First-principles data

Compound	Case	Theory	Remark	Result
CuCl adsorbed on Al-terminated θ-CuAl2(001) precovered with 15.7 Al per nm²	cell cross-section 1.46 nm^2	r²SCAN+rVV10//rev-vdW-DF2	the same calculation in rev-vdW-DF2 missed its lab check on clean surfaces; the surface itself rearranges; an adsorbed state may be short-lived; it may split as it lands	surface binding energy of the adsorbate, Eb (negative if bound) -3.98 eV
Ir(MeCp)(cod) adsorbed on Ir(111) precovered with 5.6 NH per nm²	1.61 nm² cell, cod: 1,5-cyclooctadiene	r²SCAN+rVV10//rev-vdW-DF2	the same calculation in rev-vdW-DF2 missed its lab check on clean surfaces; the layer has a lower arrangement that the search missed; the search may have missed a lower arrangement of the layer	surface binding energy of the adsorbate, Eb (negative if bound) -1.34 eV
SiF4(ads) on NiSi(111) with Ni/Si termination	-	r²SCAN+rVV10//rev-vdW-DF2	the same calculation in rev-vdW-DF2 missed its lab check	surface binding energy of the adsorbate, Eb (negative if bound) -0.27 eV; formation energy referenced to gas-phase HF, SiH4 and H2 -5.80 eV
Si(OH)(OtBu)3 adsorbed on α-cristobalite SiO2(101) with 4.9 single silanols per nm²	coverage 0.61 per nm², intact	HSE06-D3//r²SCAN+rVV10	the same calculation in r2SCAN+rVV10 missed its lab check	adsorption energy, negative when adsorption is favourable -1.59 eV
SiH2Cl2 adsorbed on Si-terminated ZrSi2(021) (axes c < a < b)	-	optB88-vdW//rev-vdW-DF2	the same calculation in rev-vdW-DF2 missed its lab check	surface binding energy of the adsorbate, Eb (negative if bound) -0.50 eV; formation energy referenced to gas-phase HCl, SiH4 and H2 -2.15 eV
NH3 adsorbed on Co(0001), with a full layer of H in fcc hollows	coverage 1.19 per nm², intact	rev-vdW-DF2	not checked against measurements	adsorption energy, negative when adsorption is favourable -0.15 eV
SiH3(NMe2) adsorbed on fluorinated monoclinic ZrO2(-111), with 18.0 F per nm²	coverage 0.75 per nm², intact	r²SCAN+rVV10	not checked against measurements; the surface is metastable, as it has a lower form; a bond of the surface opens	adsorption energy, negative when adsorption is favourable -0.80 eV
SiH2(NHtBu)2 adsorbed on chlorinated monoclinic HfO2(-111), with 2.3 terminal Cl and 6.9 bridging Cl per nm²	adsorbed as the whole molecule, 0.76 per square nanometre	RPBE-D3//r²SCAN+rVV10	not checked against measurements	adsorption energy, negative when adsorption is favourable -0.69 eV
NH3 adsorbed on fluorinated MgO(111), with 13.1 bridging F per nm²	adsorbed as the whole molecule, 1.09 per square nanometre	ωB97M-V//r²SCAN+rVV10	not checked against measurements	adsorption energy, negative when adsorption is favourable -0.15 eV
HF adsorbed on amorphous Si3N4 with 4.3 F and 4.3 NH per nm²	coverage 0.86 per nm², intact	RPBE-D3//r²SCAN+rVV10	not checked against measurements; one small patch, and a learned potential made the glass; the surface is metastable, as it has a lower form	adsorption energy, negative when adsorption is favourable -0.52 eV
atomic F on mono-H-terminated Si(111)	adsorbate density 0.87 nm^-2	rev-vdW-DF2//r²SCAN+rVV10	not checked against measurements; a bond of the surface opens	adsorption energy, negative when adsorption is favourable -3.51 eV; Ead referenced to 0.5 F2 -2.33 eV
MoO2Cl2/β-Ga2O3(010) adsorption system, bare surface	adsorbed as the whole molecule, 0.73 per square nanometre	RPBE-D3//r²SCAN+rVV10	not checked against measurements; the surface is metastable, as it has a lower form; at best metastable, as a reacted form is lower in r2SCAN+rVV10	adsorption energy, negative when adsorption is favourable -2.39 eV